Relaxed structures from a DFT study of Fe on Ge's site in GeO2 (P42/mnm)

They can include metastable forms, forms that only their symmetry keeps from distorting, and reference structures, such as a clean host or a free molecule. Many lattices were held, and may come from another functional. Learned potentials proposed many of the starting structures, and made any amorphous part.

A supercell with the defect (1 Fe, 47 Ge and 96 O atoms, charge +1, net moment 3 μB), relaxed in HSE06:
144
Lattice="0 8.8233 8.6103 8.8233 0 -8.6103 0 8.8233 -8.6103" pbc="T T T"
O 7.468 7.47 -14.351
Ge 6.621 6.614 -12.915
O 5.267 7.974 -12.916
O 7.967 9.679 -12.915
O 7.468 7.47 -11.48
Ge 4.439 8.85 -11.487
O 5.769 10.18 -11.479
O 7.466 11.878 -11.479
Ge 8.796 13.207 -11.488
O 5.251 7.962 -10.055
O 3.55 9.663 -10.055
O 7.984 14.096 -10.055
O 7.968 5.263 -10.045
Ge 6.618 6.614 -10.046
O 7.968 9.678 -10.048
Ge 6.617 11.029 -10.037
O 5.266 12.38 -10.048
O 7.473 3.061 -8.61
Ge 4.411 4.412 -8.603
O 5.765 5.763 -8.609
O 3.06 7.472 -8.609
O 7.47 7.472 -8.611
Ge 0.001 8.823 -8.603
Ge 4.411 8.823 -8.611
O 5.763 10.174 -8.61
O 7.472 11.884 -8.611
O 7.969 0.855 -7.173
Ge 6.618 2.206 -7.183
O 5.267 3.557 -7.173
O 3.558 5.266 -7.174
O 7.984 5.273 -7.166
Ge 2.206 6.617 -7.168
Ge 6.616 6.621 -7.174
O 0.854 7.969 -7.174
O 5.267 7.972 -7.175
O 3.56 9.678 -7.176
O 7.973 9.674 -7.18
Ge 2.209 11.028 -7.174
Ge 6.617 11.029 -7.175
O 5.262 12.384 -7.18
O 7.968 14.086 -7.176
Ge 6.619 15.437 -7.175
Ge 4.411 13.236 -5.754
O 5.769 1.357 -5.742
O 3.059 3.056 -5.741
O 7.467 3.055 -5.742
Ge 4.412 4.412 -5.738
Ge 8.796 4.385 -5.733
O 1.352 5.763 -5.739
O 5.767 5.765 -5.74
O 3.06 7.472 -5.739
O 7.48 7.47 -5.738
Ge 0 8.823 -5.738
Ge 4.41 8.822 -5.74
O 1.353 10.179 -5.741
O 5.767 10.179 -5.736
O 3.058 11.892 -5.738
O 7.468 11.88 -5.736
O 5.755 14.588 -5.738
O 3.563 0.856 -4.305
Ge 2.202 2.209 -4.305
Ge 6.617 2.206 -4.305
O 5.268 3.555 -4.305
O 3.559 5.264 -4.305
O 7.968 5.261 -4.305
Ge 2.206 6.618 -4.305
Ge 6.614 6.621 -4.305
O 0.852 7.971 -4.305
O 5.268 7.972 -4.305
O 3.561 9.679 -4.305
O 7.99 9.657 -4.305
Ge 2.21 11.026 -4.305
Ge 6.617 11.029 -4.305
O 0.849 12.379 -4.305
O 5.245 12.402 -4.305
O 3.534 14.113 -4.305
O 7.967 14.086 -4.305
O 3.059 3.056 -2.87
Ge 0.002 4.414 -2.871
Ge 4.412 4.412 -2.872
O 1.352 5.763 -2.871
O 5.767 5.765 -2.87
O 3.06 7.472 -2.871
O 7.48 7.47 -2.872
Ge 0 8.823 -2.872
Ge 4.41 8.822 -2.871
O 1.353 10.179 -2.87
O 5.767 10.179 -2.874
O 3.058 11.892 -2.872
O 7.468 11.88 -2.874
Ge 4.411 13.235 -2.857
O 1.367 14.602 -2.902
O 5.755 14.588 -2.872
O 3.045 16.28 -2.902
Ge 2.202 2.207 -1.436
O 0.852 3.557 -1.435
O 3.558 5.266 -1.437
Ge 2.206 6.618 -1.442
Ge 6.616 6.621 -1.436
O 0.854 7.969 -1.437
O 5.267 7.972 -1.435
O 3.56 9.679 -1.435
O 7.973 9.674 -1.43
Ge 2.209 11.028 -1.436
Ge 6.618 11.029 -1.435
O 0.862 12.396 -1.445
O 5.263 12.384 -1.43
O 3.55 14.097 -1.437
Ge 2.206 15.441 -1.419
O 0.862 16.785 -1.437
O 1.351 1.353 0.001
O 3.06 3.059 -0.001
Ge 0.001 4.413 0.001
Ge 4.411 4.412 -0.008
O 1.352 5.763 -0.001
O 5.765 5.763 -0.001
O 3.06 7.472 -0.001
O 7.471 7.472 0.001
Ge 0 8.823 -0.008
Ge 4.411 8.823 0.001
O 1.351 10.176 -0.001
O 5.763 10.174 0
O 3.06 11.882 0.001
Ge 0.001 13.236 -0.001
O 1.352 14.587 0.001
O 0.861 3.572 1.444
O 3.55 5.274 1.437
Ge 2.206 6.618 1.419
O 0.862 7.962 1.437
O 5.251 7.962 1.444
O 3.55 9.663 1.444
Ge 2.202 11.03 1.436
O 0.851 12.38 1.435
O 1.367 5.778 2.902
O 3.045 7.456 2.902
Ge 0.001 8.823 2.857
Ge 4.439 8.85 2.877
O 1.353 10.166 2.872
Ge 0.002 13.237 2.87
Fe 2.206 6.617 4.305
O 0.878 7.946 4.305
O 0.851 12.379 4.305
O 1.353 10.166 5.738
Ge 0.001 8.823 5.754
